Simulation summary

- ordered CdS0.5Se0.5 (P3m1): GGA-PBEsol heat of formation -0.58 eV atom⁻¹
- Zr2SrPbO6 (P4mm): HSE calculated energy gap 4.33 eV